First-principles data

RbSc2TlSe4 in P-6m2 by HSE06 hybrid DFT => volume 27 A^3/atom
aluminium diboride in P6/mmm, hexagonal, [11-20] axis strained uniaxially by +1% by HSE06 hybrid DFT => N(E) within ~0.2 eV of EF 0.106 states/eV per atom, strain energy Es 1.468 meV/atom, tension-positive uniaxial stress 5.804 GPa